According to PBEsol + transition-state theory with r²SCAN vibrations, the Al adatom on Al/Lu-terminated C15 Al2Lu(110) (ideal cut, lowest-energy termination) (remark: the same calculation in r2SCAN missed its lab check on pure metals' adatoms; this ideal face wouldn't be stable in equilibrium) has a log10 of the single-defect diffusivity in the [-110] direction in cm² s⁻¹ at 300 °C of -15.7.